Q: What does r2SCAN give for Ba4Ta2O9 (space group P63/m)?
A: The sum of the elastic compliance constants s11 and s12 at 0 K is 6.77 1/TPa, the S13 at 0 K is -3.72 1/TPa and the S33 at 0 K is 13.9 1/TPa.

Q: What does r2SCAN give for Ag3Ga2AlSe6 (space group I-4, no. 82)?
A: The sum of the elastic compliance constants s11 and s12 at 0 K is 19.4 1/TPa, the S13 at 0 K is -14.4 1/TPa and the S33 at 0 K is 36.6 1/TPa.

Task: estimate the r2SCAN+U result for ZnMnGeO4 (space group Pnma, no. 62).
Answer: S11 at 0 K 8.95 1/TPa, S22 at 0 K 7.21 1/TPa, S33 at 0 K 4.77 1/TPa, S12 at 0 K -3.26 1/TPa, S13 at 0 K -1.67 1/TPa and S23 at 0 K -1.47 1/TPa

Q: What does r2SCAN give for BaLa2O4 (space group Pnma)?
A: The S11 at 0 K is 11.8 1/TPa, the S22 at 0 K is 6.97 1/TPa, the S33 at 0 K is 8.73 1/TPa, the S12 at 0 K is -3.14 1/TPa, the S13 at 0 K is -1.81 1/TPa and the S23 at 0 K is -2.75 1/TPa.